Crystal  Symmetry  System  Method  Remark  Result
(11-20)-oriented rhombohedral BaPdGe<sub>2</sub> surface  R-3m  d<sub>slab</sub> = 12.8 Å  HSE06  -  density of states within about 0.2 eV of the Fermi level 0.344 states/eV per atom
tetragonal Pt<sub>3</sub>In  I4/mmm  -  r2SCAN  -  density of states within about 0.2 eV of the Fermi level 0.826 states/eV per atom; mean Fermi velocity 3.627 10⁵ m/s
orthorhombic La<sub>3</sub>Bi<sub>2</sub>Te  Immm  -  PBEsol  -  density of states within about 0.2 eV of the Fermi level 0.383 states/eV per atom; shear modulus (Hill average) 29.23 GPa; Young's modulus (Hill average) 74.67 GPa; Poisson's ratio (Hill average) 0.277; longitudinal speed of sound in a polycrystal 3.499 km/s; transverse speed of sound in a polycrystal 1.943 km/s
(110)-oriented tetragonal ScHfN<sub>2</sub> surface  P4/mmm  d<sub>slab</sub> = 11.2 Å  PBEsol  -  density of states within about 0.2 eV of the Fermi level 0.271 states/eV per atom
(001)-oriented orthorhombic HfAuIn surface  Cmcm  d<sub>slab</sub> = 8.4 Å  rev-vdW-DF2  -  density of states within about 0.2 eV of the Fermi level 0.571 states/eV per atom
tetragonal Au<sub>8</sub>Sb  I4/mmm  -  PBEsol  -  density of states within about 0.2 eV of the Fermi level 0.326 states/eV per atom; shear modulus (Hill average) 14.43 GPa; Young's modulus (Hill average) 41.95 GPa; elastic constant C11 169.4 GPa; elastic constant C12 138.8 GPa; elastic constant C13 148.2 GPa
RuIr<sub>3</sub>Co  -  (001)-cut slab, about 10 Å thick, orientation given in the ordered crystal's axes, with nickel in place of the outermost iridium  r2SCAN  -  density of states within about 0.2 eV of the Fermi level 1.232 states/eV per atom; spin polarisation near the Fermi level 3.70 %; largest spin moment on one atom 1.917 μB
(10-10)-oriented hexagonal TiNb<sub>2</sub>Zn<sub>6</sub> surface  P6/mmm  d<sub>slab</sub> = 6.3 Å  r2SCAN  -  density of states within about 0.2 eV of the Fermi level 0.923 states/eV per atom
YIrZn  Cmcm  (100) surface, 8.3 Å film  r2SCAN+SOC  -  density of states within about 0.2 eV of the Fermi level 0.438 states/eV per atom
(10-10)-oriented hexagonal Ti<sub>3</sub>In<sub>3</sub>Al<sub>2</sub> surface  P-62m  d<sub>slab</sub> = 6.4 Å  HSE12s  -  density of states within about 0.2 eV of the Fermi level 0.626 states/eV per atom
(11-20)-oriented hexagonal Sr<sub>2</sub>PdGa<sub>3</sub> surface  P-6m2  d<sub>slab</sub> = 6.5 Å  HSE06  doubtful  density of states within about 0.2 eV of the Fermi level 0.405 states/eV per atom
UAs  Pm-3m  (110) surface, 9.8 Å film  HSEsol  -  density of states within about 0.2 eV of the Fermi level 0.343 states/eV per atom; spin polarisation near the Fermi level 45.31 %
(100)-oriented monoclinic Sr<sub>2</sub>InSn surface  P2<sub>1</sub>/m  d<sub>slab</sub> = 18.7 Å  r2SCAN+SOC  -  density of states within about 0.2 eV of the Fermi level 0.507 states/eV per atom
monoclinic FeNb<sub>2</sub>S<sub>6</sub>  C2/m  atomically thin sheet, number of layers: 1  r2SCAN  -  density of states within about 0.2 eV of the Fermi level 0.179 states/eV per atom; spin polarisation near the Fermi level -12.28 %; largest spin moment on one atom 2.533 μB
Pt2GeBi  Pbcm  (010) surface, 7.3 Å film  r2SCAN  -  density of states within about 0.2 eV of the Fermi level 0.334 states/eV per atom
trigonal Sr<sub>2</sub>NiCu<sub>3</sub>Si<sub>2</sub>  P3m1  -  SCAN+rVV10  -  density of states within about 0.2 eV of the Fermi level 0.376 states/eV per atom
tetragonal YPtAg<sub>2</sub>  I4/mmm  -  r2SCAN-L  -  density of states within about 0.2 eV of the Fermi level 0.315 states/eV per atom; mean Fermi velocity 6.287 10⁵ m/s
tetragonal AuCu<sub>8</sub>  I4/mmm  -  PBEsol+D3(BJ)  -  density of states within about 0.2 eV of the Fermi level 0.296 states/eV per atom
LaZn2GaGe  Imm2  (010) surface, 6.4 Å film  PBEsol  doubtful  density of states within about 0.2 eV of the Fermi level 0.593 states/eV per atom
HfNbNiSi2  C2/m  (010) surface, 3.8 Å film  r2SCAN  -  density of states within about 0.2 eV of the Fermi level 0.490 states/eV per atom
Ti2MoMn3  -  (110) film, about 8 Å thick, with Co for the outermost Mn  HSE06  -  density of states within about 0.2 eV of the Fermi level 0.510 states/eV per atom
tetragonal ZrInAl<sub>2</sub>  I-4m2  -  r2SCAN-L  -  density of states within about 0.2 eV of the Fermi level 0.328 states/eV per atom; mean Fermi velocity 6.373 10⁵ m/s
MnB  Cmcm  (001) surface, 8.8 Å film  LDA  -  density of states within about 0.2 eV of the Fermi level 0.408 states/eV per atom; spin polarisation near the Fermi level -1.03 %; largest spin moment on one atom 3.106 μB
(110)-oriented tetragonal ScHfAu<sub>4</sub> surface  P4/mmm  d<sub>slab</sub> = 9.9 Å  mBEEF  doubtful: the k-mesh, or the interpolation on it, may be too coarse  density of states within about 0.2 eV of the Fermi level 0.549 states/eV per atom
(110)-oriented tetragonal Ti<sub>3</sub>Ta<sub>2</sub>Ru<sub>4</sub>Co surface  P4mm  d<sub>slab</sub> = 8.6 Å  r2SCAN  -  density of states within about 0.2 eV of the Fermi level 0.668 states/eV per atom
(10-10)-oriented hexagonal Sc<sub>2</sub>AuAl<sub>3</sub> surface  P6<sub>3</sub>/mmc  d<sub>slab</sub> = 9.3 Å  HSE06  -  density of states within about 0.2 eV of the Fermi level 0.618 states/eV per atom
rhombohedral ScHfP<sub>2</sub>  R-3m  -  r2SCAN  -  density of states within about 0.2 eV of the Fermi level 0.338 states/eV per atom; mean Fermi velocity 7.113 10⁵ m/s
(110)-oriented cubic V<sub>3</sub>Mn surface  Fm-3m  d<sub>slab</sub> = 4.1 Å  MVS  -  density of states within about 0.2 eV of the Fermi level 1.236 states/eV per atom
(010)-oriented monoclinic CsRbO<sub>2</sub>Cl surface  Cm  d<sub>slab</sub> = 4.9 Å  r2SCAN  -  density of states within about 0.2 eV of the Fermi level 2.062 states/eV per atom
(001)-oriented monoclinic TaW<sub>3</sub>Si<sub>8</sub> surface  C2/m  d<sub>slab</sub> = 7.9 Å  r2SCAN  -  density of states within about 0.2 eV of the Fermi level 0.422 states/eV per atom
(100)-oriented tetragonal SrMg<sub>2</sub>Ag<sub>4</sub> surface  I4/mmm  d<sub>slab</sub> = 3.6 Å  HISS  doubtful  density of states within about 0.2 eV of the Fermi level 0.442 states/eV per atom
(10-10)-oriented hexagonal Sr<sub>3</sub>AuIn<sub>3</sub>Ge<sub>2</sub> surface  P-62m  d<sub>slab</sub> = 6.5 Å  PBEsol  -  density of states within about 0.2 eV of the Fermi level 1.070 states/eV per atom